| formula | symmetry | system | theory | remark | result |
|---|---|---|---|---|---|
| amorphous phase of In-Ga-Zn-O with 1:2:1 cation stoichiometry | - | Ga atom (neighbours O at 1.87, 1.87, 1.89, 2.01 and 2.16 Å; nearest metal Zn at 2.83 Å; 2.48 Å from the defect) at an O vacancy (charge +2; the missing O was bonded to 2 Ga and 1 Zn; nearest metals Ga at 2.5 Å, Zn at 2.7 Å, Ga at 2.7 Å, Ga at 2.9 Å and Ga at 3.1 Å) | r²SCAN | not checked against measurements; a learned potential made the glass; without the cell's charged background, about 0.2 eV higher per unit of positive charge; with the core hole its sign may differ | initial-state contribution to the Ga 1s binding energy shift from the average over Ga atoms in the defect-free film 0.74 eV; Ga 1s binding energy shift in the initial-state approximation, relative to the same atom without the defect 0.67 eV |
| formation of HfBr3* and HBr* from HfBr4* and H* on the silicon-terminated HfSi(210) surface (indexed with b < c < a) | - | - | r2SCAN+rVV10//rev-vdW-DF2 | the same calculation in rev-vdW-DF2 missed its lab check; the saddle is only one stage's, and another may be higher; DFT didn't follow the whole path | activation barrier from reactants adsorbed at infinite separation 2.05 eV |
| N-vacancy–2F complex near the interface of a Si3N4 overlayer on the polar GaN faces | - | 1.4 Å inside GaN from interface 1, Si3N4/GaN on the (0001) Ga face | TASK | one site in one model; one charge is only metastable; the defect moves or rebonds away from this site; the same calculation in HSE06 missed its lab check | energy of the +1/0 transition level relative to the valence-band edge of GaN 3.15 eV |
| amorphous In-Ga-Zn oxide (In:Ga:Zn = 3:2:1) | - | O atom (bonded to 2 In and 1 Ga at 1.91 to 2.11 Å), defect-free, quenched sample 3 | LAK on r2SCAN geometries | such values missed their lab check; a learned potential made the glass | nuclear quadrupole coupling constant C_Q of ¹⁷O 3.10 MHz |
| Si–O bond cleavage in Si(OH)2F-OSi(OH)3 (a cluster model of SiO2) by HF in aqueous solution | - | 6 additional explicit water molecules, 1 M etchant, associative mechanism | r2SCAN-D4/SMD//B3LYP-D4 | this method missed its lab check; the change with temperature is unreliable | base-10 logarithm of the per-bond Eyring rate in s⁻¹ at 80 °C and an etchant concentration of 1 mol L⁻¹ 7.1 |
| initially unpassivated cubic TaN(100) with oxygen adsorbed to an areal density of 20.8 atoms/nm² | - | reaction H2O(g) → O(surface) + H2(g), 0.77 nm² supercell | RPBE//r2SCAN+rVV10 | not checked against measurements; a rebuilt layer, which a real surface needn't reach; r2SCAN+rVV10's magnetism here may be an artefact; the slab may be too thin; the starting surface has a lower form | mean energy of reaction for building up this coverage from zero -1.51 eV |
| gas-phase ion-pair formation e⁻ + AsMe2(NiPr2) → AsMe(NiPr2)⁺ + CH3⁻ + e⁻ | - | - | r2SCAN-D4//ωB97X-D3(BJ) | not checked against measurements | thermochemical reaction threshold ΔE(0 K) 8.57 eV |
| amorphous CaMgSi2O6 | - | reaction Ca-O + H2 → Ca-H + H-O of one molecule with one Ca-O bond, at one 2.45 Å bond picked for a low product, with the attacked Ca bonded to 5 O, and the leaving O to 1 Si, 1 Mg and 1 Ca at angles of 98° and 137° to the bond, with the molecule beside it, before it reacts | r2SCAN+rVV10 | a learned potential made the glass; other bonds change too | distance between the attacked Ca and the leaving O 2.42 angstrom; d(Ca–H) between the attacked atom and the attacking atom from the molecule 3.54 angstrom; H···H distance (attacking atom of the molecule to transferred atom) 0.75 angstrom; distance of the transferred hydrogen atom from the leaving oxygen atom 5.70 angstrom |
| Al(iPrNC(CH3)NiPr)(CH3)2 on Al-terminated NiAl(100) | - | iPr-amd: N,N'-diisopropylacetamidinate | rev-vdW-DF2 | some starts fell apart, so it may be short-lived | length of the Al–N bond in the adsorbed state 2.04 angstrom |
| gaseous CoH(iPr-amd) | - | name: (N,N'-diisopropylacetamidinato)hydridocobalt | binary-encounter-Bethe (BEB) theory on G0W0 levels//ωB97X-D3(BJ) | not checked against measurements | peak electron-impact TICS 30.3 Å²; electron ionization (EI) cross-section peak energy 80 eV |
| CH3 adsorbed on Ru(10-15) precovered with 8.9 CO per nm² | - | 1.35 nm² cell | r2SCAN+rVV10//rev-vdW-DF2 | the same calculation in rev-vdW-DF2 missed its lab check on clean surfaces; the layer rearranges into a higher form than its reference, and a lower one may exist; the search may have missed a lower arrangement of the layer | adsorption energy ΔE_ads (exothermic negative) -2.23 eV; shift in adsorption energy vs. the clean surface (positive if weaker) 0.37 eV |
| OH-terminated m-HfO2(-111) (terminal OH: 2.3 nm⁻², bridging OH: 2.3 nm⁻²) | - | O atom (in C5CrO5; bonded to C, and to Hf of the surface; one of 2 alike) of the adsorbed product of the step Cr(CO)6 → Cr(CO)5* + CO, at a coverage of 0.76/nm² | r2SCAN ΔSCF on r2SCAN+rVV10 geometries | not checked against measurements; the product may have lower forms; less sure, as electrons probably drifted into a level that the hole pulls down | O 1s core-electron binding energy shift (ΔCEBE) relative to O bound to C in an isolated Cr(CO)6 molecule -1.36 eV; screening contribution to the O 1s binding energy shift with respect to O bound to C in gaseous Cr(CO)6 -1.21 eV |
| decomposition of SiH2Cl2* to SiH2Cl* + Cl* on Co/Si-terminated CoSi(100) preloaded with 1.9 (EtCp)/nm² | - | supercell area of 1.56 nm² | harmonic transition-state theory on RPBE//rev-vdW-DF2 | it may split as it lands; the barrier may be too high, as the path starts above the reactants' lowest state | log₁₀ of the forward rate constant k_f (s⁻¹) at 200 °C 8.0; log₁₀ of the forward rate constant k_f (s⁻¹) at 300 °C 8.8; log₁₀ of the forward rate constant k_f (s⁻¹) at 400 °C 9.4 |
| tin-doped ZrO2, antipolar orthorhombic phase (Pbca), dopant concentration 6.25% of cation sites | - | epitaxially strained to the (001) plane of the polar phase at 0% biaxial strain, in its own lowest-energy orientation, single Zr30Sn2O64 SQS | r2SCAN+rVV10 | - | Q_Bader(Sn), mean 2.60 e; Q_Bader(Zr), mean 2.69 e; Q_Bader(O), mean -1.34 e |
| V_O–2H complex near the a-Al2O3/monolayer MoS2 interface | - | 1.5 Å from interface 1 on the amorphous Al2O3 side | r2SCAN+rVV10 | one site in one model; one charge is only metastable; includes a wider rearrangement of the stack; the defect moves or rebonds away from this site; the same calculation in HSE06 missed its lab check | (+2/0) charge transition level above the VBM of monolayer MoS2 1.75 eV |
| β-Ga2O3 | - | Li atom occupying a Ga lattice site adjacent to an interstitial H atom (Li_{Ga}–H_{i}), Ga site in a shell of 4 O, mean radius 1.84 Å, charge states +2 and +1 with net moments of 1 μB and 2 μB respectively | r²SCAN | the same atoms are lower as another defect; one charge would lose its carrier to a band | mass-weighted displacement ΔQ between charge states +2 and +1 3.76 amu^½ Å; ΔR_max between charge states +2 and +1 0.54 angstrom |
| ordered In0.5Al0.5P | P-4m2 | W atom occupying an Al lattice site (W_{Al}) | DD-RSH-CAM | - | shortest W–P separation, defect charge +2 2.33 angstrom; distance of the W atom from the lattice site, charge +2 0.01 angstrom; shortest W–P separation, defect charge 0 2.37 angstrom; distance of the W atom from the lattice site, charge 0 0.01 angstrom; shortest W–P separation, defect charge -1 2.35 angstrom; distance of the W atom from the lattice site, charge -1 0.02 angstrom |
| a-InGaZnO4 (cooling rate 3 K/ps) | - | random O atom, free of defects | r2SCAN with half a core hole | such values missed their lab check; a learned potential made the glass | photon energy at which the O K-edge cross-section first reaches 0.25 Mb, averaged over the 3 sites bonded to 1 Ga and 3 Zn (1 eV broadening, calibrated to the measured ZnO peak) 532.39 eV; photon energy at which the O K-edge cross-section first reaches 0.25 Mb, averaged over the 5 sites bonded to 2 In and 1 Ga (1 eV broadening, calibrated to the measured ZnO peak) 531.68 eV; mean O K-edge absorption onset over the 5 sites bonded to 2 In, 1 Ga and 1 Zn (cross-section threshold 0.25 Mb, 1 eV broadening, calibrated to the measured ZnO peak) 532.11 eV; photon energy at which the O K-edge cross-section first reaches 0.25 Mb, averaged over the 3 sites bonded to 2 In and 2 Zn (1 eV broadening, calibrated to the measured ZnO peak) 531.53 eV; photon energy at which the O K-edge cross-section first reaches 0.25 Mb, averaged over the 3 sites bonded to 3 In and 1 Zn (1 eV broadening, calibrated to the measured ZnO peak) 531.44 eV |
| beta-SiC | - | Rh atom occupying a Si lattice site (Rh_{Si}), 3C polytype, charge -1, spin 1, about Cs symmetry, nucleus: C with 3 Si at 1.84 to 1.87 Å and 1 Rh at 2.02 Å, 2.02 Å from the atom with the most spin, the higher in isotropic coupling's size of 2 such | HSE | the ground state is unsure | A_iso(¹³C) 3.23 MHz; b(¹³C) (where A∥ = a + 2b) 4.90 MHz; Voronoi spin population of the atom 0.127 electrons; integrated s spin density inside the atomic PAW sphere 0.003 electrons; N_p↑ − N_p↓ in the atom's PAW sphere 0.052 electrons |
| clean InAs(001)-β2(2×4) | - | reaction Al(CH3)3(g) → Al(CH3)2* + CH3* (dissociative adsorption; Al(CH3)2 goes to the As atom and CH3 to the In atom) at a threefold atom at the trench's edge and the dimer atom that it bears (bare In and bare As), 2.96 nm² cell | r2SCAN+rVV10 | - | ZPE contribution to the surface reaction barrier E_a, referenced to the adsorbed reactant 0.00 eV; ZPE correction to the apparent activation barrier, measured from the separated reactants 0.05 eV; zero-point vibrational energy (ZPVE) correction to the adsorption energy of the reactant before it reacts 0.05 eV; ΔZPE of reaction (separated reactants → product) 0.05 eV |
| VN | P-6m2 | vacancy-mediated Ir diffusion, on the V sublattice, in a pair with one V vacancy | optB86b-vdW on r2SCAN geometries | not checked against measurements; activation energies built on it missed their lab check | E_m along [001] 3.06 eV; upper bound on the 3D migration barrier 3.25 eV; energy of the highest solute–vacancy exchange transition state above the lowest-energy solute–vacancy pair 0.83 eV |
| bare Mo(110) | - | I atom (bonded to Ti, and to 2 Mo of the surface; one of 2 alike) of intact adsorbed TiI4, coverage 0.89 per nm² | r2SCAN on r2SCAN+rVV10 geometries | partly dissociated, with a bond stretched by over 18%; at best metastable, as a reacted form is lower | I Bader charge (ground state) -0.55 e; I Bader charge (core-hole state, incl. hole charge) -0.11 e; ΔN_Bader of the adsorbate (core-hole state minus ground state, overestimates charge transfer) 0.71 |
| pristine α-Al2O3(0001) | - | intact adsorbed C2H2, at a coverage of 0.73/nm² | r2SCAN on r2SCAN+rVV10 geometries | - | adsorption-induced vacuum level shift ΔE_vac (relative to the surface without adsorbate) 0.26 eV |
| ZrN | Fm-3m | Fe migration by the vacancy mechanism, on Zr's site, paired with a vacancy of Zr | optB86b-vdW on r2SCAN geometries | not checked against measurements | solute–vacancy binding energy (positive = attractive) 0.05 eV |
| heavily doped SiGe (F-43m) with 3.12% substitution of Si by V ([V] = 7.3×10²⁰ cm⁻³) | - | ordered alloy, periodically repeated neutral dopants, lattice constants fixed at the undoped r2SCAN values, no SOC | HSE06 on r2SCAN geometries | not checked against measurements | ⟨E⟩ − E_VBM of the lowest majority-spin V d conduction-band level 1.29 eV; bottom of the lowest majority-spin V d level in the conduction band, above the valence band edge 1.29 eV; top of the lowest V d level in the majority-spin channel of the conduction band above the valence band maximum 1.29 eV; fractional occupation of the lowest-energy majority-spin V d level in the CB 0.0 %; localisation on the V atom of the lowest majority-spin V d band in the conduction band 55 % |
| amorphous In-Zn oxide (In:Zn = 1:2) | - | Zn atom (with a share of the trapped electrons; neighbours O at 1.96, 1.99 and 2.00 Å; nearest metal Zn at 2.72 Å; 3.24 Å from the defect) at an O vacancy holding one H (charge -1; as H on metal; the missing O was bonded to 2 In and 2 Zn; nearest metals Zn at 1.9 Å, In at 2.1 Å, In at 2.3 Å, Zn at 2.7 Å and Zn at 3.2 Å) | r²SCAN | not checked against measurements; a learned potential made the glass; it may ionize in a larger cell; metals trap two of the electrons, and in HSE06 such forms are almost never as stable as charge +1; without the cell's charged background, about 0.2 eV higher per unit of positive charge; with the core hole its sign may differ | initial-state contribution to the Zn 1s binding energy shift from the average over Zn atoms in the defect-free film 0.31 eV; Zn 1s binding energy shift in the initial-state approximation, relative to the same atom without the defect 0.56 eV |
| amorphous InGaO_x (In/Ga = 3/1) | - | O atom (bonded to 3 In and 1 Ga; 3.08 Å from the defect) at interstitial H (charge -1; as H on metal; nearest metals In at 1.8 Å, In at 2.3 Å, Ga at 2.4 Å, Ga at 2.6 Å and Ga at 2.9 Å) | LAK on r2SCAN geometries | such values missed their lab check; a learned potential made the glass; it may ionize in a larger cell; usually not the lowest form at this charge | nuclear quadrupole coupling constant C_Q of ¹⁷O -2.21 MHz |
| gaseous Cr(CO)4(NCMe) | - | name: (acetonitrile)tetracarbonylchromium | G0W0@ωB97X-D3(BJ)//ωB97X-D3(BJ) | not checked against measurements | ionization energy of occupied level 1, counted from the highest, degenerate levels grouped 6.9 eV; ionization energy of occupied level 2, counted from the highest, degenerate levels grouped 7.1 eV; ionization energy of occupied level 3, counted from the highest, degenerate levels grouped 13.0 eV; ionization energy of occupied level 4, counted from the highest, degenerate levels grouped 13.1 eV; ionization energy of occupied level 5, counted from the highest, degenerate levels grouped 13.5 eV; ionization energy of occupied level 6, counted from the highest, degenerate levels grouped 13.6 eV |
| dissociation of adsorbed HCHO into adsorbed CH2 and O on the Rh(111) surface precovered with 1.9 MeCp ligands per nm² | - | supercell area of 1.57 nm² | rev-vdW-DF2 | this method missed its lab check on clean surfaces' barriers; the clean surface's cell may differ in width | ΔΔE_TS (covered − clean, each vs. gas phase) -0.01 eV |
| amorphous In-Ga oxide (In:Ga = 1:1) | - | O atom (bonded to 3 In and 1 Ga; 2.92 Å from the defect) at interstitial H (charge -1; as H on metal; nearest metals Ga at 1.8 Å, In at 2.1 Å, In at 2.3 Å, In at 3.0 Å and Ga at 3.3 Å) | HSE06 on r2SCAN geometries | such values missed their lab check; a learned potential made the glass; usually not the lowest form at this charge | nuclear quadrupole coupling constant C_Q of ¹⁷O 2.15 MHz |
| rhombohedral LaAlO3 | - | interstitial Ar atom (Ar_{i}), each chemical potential set to the energy per atom of the pure element | rev-vdW-DF2 with HSE06 band edges | a lower state may be missing; not checked against measurements | formation energy for E_F in the middle of the band gap 10.11 eV; most stable charge state with the Fermi level at midgap 0.00 e |
| [Hf(C3H6NO3)(OH)3(H2O)] dissolved in water | - | distorted octahedral, singlet, ligand bound by 1 alcohol O and 1 carboxyl O, protonated at amine N; ligand, in any protonation state: L-serinate | B3LYP-D4/C-PCM with no outer waters | - | maximum harmonic vibrational wavenumber 3857 cm⁻¹ |